DFT results

We ran PBEsol on SiC: 4H-SiC with 2 C, 1 F and 1 N added, in charge state +1, structure 1941b6 and found that its energy from the start is -0.79 eV.

We ran PBEsol on Si: silicon with 2 C, 1 Ge and 1 H added, and 1 Si removed, in charge state −1, structure 99f99c and found that its energy from the start is 0.85 eV.

When HfO2: monoclinic HfO2 with 2 F and 1 Ti added, and 1 Hf and 1 O removed, structure 6350b9 is calculated with PBEsol, the energy from the start is -0.93 eV.

We ran PBEsol on BN: monolayer hexagonal BN with 2 B and 2 O added, and 1 N removed, structure 50a8cf and found that its energy from the start is -1.98 eV.

When SiO2: α-quartz with 1 Ge and 3 O added, and 1 Si removed, structure f4802e is calculated with PBEsol, the energy from the start is -0.25 eV.

When InP: the InP(110) surface with 2 O, 1 Si and 2 H added, structure 16cd5a is calculated with PBEsol, the energy from the start is -3.18 eV.

We ran PBEsol on GaN: GaN with 1 C, 1 Ga and 1 O added, and 2 N removed, in charge state +1, structure e2a9e6 and found that its energy from the start is -0.18 eV.

We ran PBEsol on AlN: AlN with 1 C and 2 O added, and 2 N removed, in charge state −2, structure 11a5a7 and found that its energy from the start is -0.35 eV.